DFT results

Fe$_{2}$IrNi$_{5}$ in No. 139, at 4 GPa by PBE+rVV10L → N(E) within ~0.2 eV of E$_{F}$ 0.880 states/eV per atom, electron spin polarization in an energy window around E$_{F}$ -35.25 %, largest single-site spin moment (m$_{max}$) 2.865 Bohr magnetons